| compound | case | theory | remark | result |
|---|---|---|---|---|
| amorphous SiO2 with 4.1 OH per nm² | reaction O-H* + Cu(dmap)2 → O-Cu(dmap)* + Hdmap (Cu(dmap)2 = bis(1-dimethylamino-2-propoxo)copper) at a full inhibitor layer of (dimethylamino)trimethylsilane (bound by SiMe3(NMe2) + H* → SiC3H9* + C2H7N; 2.8 per nm²), 1.45 nm² cell, gas at 10 Pa | transition-state theory on optB88-vdW//r2SCAN+rVV10 | not checked against measurements; crowded by its periodic images; one patch of a glass that a learned potential made; the slab has a lower form; with estimated vibrations | common logarithm of the net per-site reaction rate in s⁻¹ at 150 °C, competition from other reactions ignored -17.1; common logarithm of the net per-site reaction rate in s⁻¹ at 250 °C, competition from other reactions ignored -14.8; common logarithm of the net per-site reaction rate in s⁻¹ at 350 °C, competition from other reactions ignored -13.3 |
| bare Cu(111) | reaction [C4H9S]* + Ru(EtCp)(NC4H4) → EtCp* + [C4H9S]Ru(NC4H4) (Ru(EtCp)(NC4H4) = (ethylcyclopentadienyl)(pyrrolyl)ruthenium) at a full inhibitor layer of butanethiol (bound by BuSH → C4H9S* + ½ H2; 6.1 per nm²), 1.48 nm² cell, gas at 10 Pa | transition-state theory on rev-vdW-DF2//r2SCAN+rVV10 | not checked against measurements; a structure isn't fully relaxed; a surface atom is drawn up, over an unknown barrier; an inhibitor lifts off the surface, over an unknown barrier; from a constrained structure, not a true saddle; the final products' energy is unknown; with estimated vibrations | common logarithm of the net per-site reaction rate in s⁻¹ at 150 °C, competition from other reactions ignored -49.7; common logarithm of the net per-site reaction rate in s⁻¹ at 250 °C, competition from other reactions ignored -40.3; common logarithm of the net per-site reaction rate in s⁻¹ at 350 °C, competition from other reactions ignored -33.9 |
| (2×1)-O/W(110) with 1/2 ML of O at 3-fold sites | tetrakis(dimethylamido)hafnium adsorbed on a full inhibitor layer of butanethiol (bound by BuSH → C4H9S* + ½ H2; 5.3 per nm²), 1.70 nm² supercell, gas pressure 10 Pa | transition-state theory on optB88-vdW//r2SCAN+rVV10 | not checked against measurements; with estimated vibrations | log10(θ) at adsorption-desorption equilibrium for the intact molecule, 250 °C, reactions ignored -8.1 |
| NH$_2$/NH-terminated amorphous Si$_3$N$_4$ (4.3 NH$_2$/nm², 4.3 NH/nm²) | HfCl4 adsorbed on a full inhibitor layer of (3-aminopropyl)triethoxysilane (bound by APTES → SiC9H22NO3* + H*; 1.7 per nm²), less one molecule per cell,, simulation cell cross-section 1.16 nm² | HSE06-D3(BJ)//r2SCAN+rVV10 | not checked against measurements; one patch of a glass that a learned potential made; the slab has a lower form | energy of molecular adsorption, with negative values meaning bound -2.65 eV |